gaseous SnCl(OH) (name: chloro(hydroxo)tin) was studied in B2GP-PLYP-D3(BJ)//ωB97X-D3(BJ) (remark: not checked against measurements), where its IP_vert equals 10.28 eV, its adiabatic ionization energy (AIE) equals 9.80 eV, its vertical electron affinity (VEA) equals 0.78 eV, its EA_adiab equals 1.02 eV and its anion vertical electron detachment energy (VEDE) equals 1.15 eV.
Within B2GP-PLYP-D3(BJ)//ωB97X-D3(BJ), gaseous OsCl3 (name: osmium trichloride) (remark: not checked against measurements) is found to have an IP_vert of 9.26 eV, an adiabatic ionization energy (AIE) of 8.64 eV, a vertical electron affinity (VEA) of 2.54 eV and an EA_adiab of 2.89 eV.
gaseous Si(nBu)F3 (name: butyltrifluorosilane) was studied in ωB97M-V//ωB97X-D3(BJ) (remark: not checked against measurements), where its IP_vert equals 11.38 eV and its adiabatic ionization energy (AIE) equals 10.26 eV.
Within ωB97M-V//ωB97X-D3(BJ), gaseous Si2Br6 (name: hexabromodisilane) is found to have an IP_vert of 9.96 eV and an adiabatic ionization energy (AIE) of 9.38 eV.
gaseous ZnCl(dmae) (name: chloro(2-dimethylaminoethoxo)zinc) was studied in r²SCAN-D4//ωB97X-D3(BJ) (remark: not checked against measurements), where its IP_vert equals 8.67 eV, its adiabatic ionisation energy to the rearranged cation equals 7.98 eV, its EA_adiab equals 0.30 eV and its anion vertical electron detachment energy (VEDE) equals 1.61 eV.
gaseous Ir(C2H4)(CO) (name: carbonyl(ethylene)iridium) was studied in ωB97M-V//ωB97X-D3(BJ) (remark: not checked against measurements), where its IP_vert equals 7.87 eV and its adiabatic ionization energy (AIE) equals 7.76 eV.
Within r²SCAN-D4//ωB97X-D3(BJ), gaseous LaMe2(OH) (name: hydroxodimethyllanthanum) (remark: not checked against measurements) is found to have an IP_vert of 7.52 eV, an adiabatic ionization energy (AIE) of 6.91 eV, a vertical electron affinity (VEA) of 0.55 eV, an EA_adiab of 0.61 eV and an anion vertical electron detachment energy (VEDE) of 0.66 eV.
gaseous GeCl4(NH3) (name: amminetetrachlorogermanium) was studied in ωB97M-V//ωB97X-D3(BJ) (remark: not checked against measurements), where its IP_vert equals 10.81 eV, its vertical electron affinity (VEA) equals 0.59 eV, its adiabatic electron affinity (AEA) with the anion as a loose complex of fragments equals 2.03 eV and its negative-ion vertical detachment energy (ion made up of loosely held fragments) equals 3.70 eV.